Cs2Ni3S4 (Fddd, #70) by r²SCAN+rVV10 => magnetic moment 0.00 μB per atom
BaSiB2O6 (P32, #145) by r2SCAN meta-GGA => magnetic moment 0.00 μB per atom
Cs2CeI4Cl2 (I4/mmm, #139) by r2SCAN meta-GGA => magnetic moment 0.00 μB per atom
KTiF5 (Imma) by GGA-PBEsol => magnetic moment 0.00 μB per atom
KCrCl3 (P212121, #19) by r²SCAN+U => magnetic moment 0.80 μB per atom
SrPtSn (Pnma) by GGA-PBE => magnetic moment 0.00 μB per atom
RbOsCl6 (P4/nmm, #129) by r²SCAN+rVV10 => magnetic moment 0.00 μB per atom
La2CrVO6 (P21/c) by r²SCAN+rVV10 => magnetic moment 0.10 μB per atom
NbPdSi (Pnma) by r2SCAN meta-GGA => magnetic moment 0.00 μB per atom
PtTeCl (P21/c, #14) by r²SCAN+D4 => magnetic moment 0.00 μB per atom
AsO2Cl3 (Cc) by r2SCAN meta-GGA => magnetic moment 0.00 μB per atom
CsCuO (Cmcm, #63) by HSE06 hybrid DFT => magnetic moment 0.00 μB per atom
CsCaCl3 (Cmcm, #63) by r²SCAN+rVV10 => magnetic moment 0.00 μB per atom
LiB6C (Amm2, #38) by r2SCAN meta-GGA => magnetic moment 0.00 μB per atom
KRh2Te2 (I4/mmm, #139) by r2SCAN meta-GGA => magnetic moment 0.18 μB per atom
SmFe2SiC (Cmcm) by GGA-PBE (remark: 4f moments left out) => magnetic moment 0.00 μB per atom
LaPt3S4 (Pm-3n, #223) by r2SCAN meta-GGA => magnetic moment 0.00 μB per atom
LaThAl2 (Amm2, #38) by r2SCAN meta-GGA => magnetic moment 0.29 μB per atom
Fe2CoRh (Fm-3m, #225) by GGA-PBE => magnetic moment 2.17 μB per atom
Ba2YBiO6 (C2/m, #12) by GGA-PBE => magnetic moment 0.00 μB per atom
TiTaGaC (Pnma, #62) by GGA-PBE => magnetic moment 0.00 μB per atom
CaPbTe2 (P4/mmm, #123) by r²SCAN+rVV10 => magnetic moment 0.00 μB per atom
ZnSO4 (I-42m, #121) by r²SCAN+rVV10 => magnetic moment 0.00 μB per atom
Sr4Cr2Ru2O11 (I4mm, #107) by r2SCAN meta-GGA => magnetic moment 0.00 μB per atom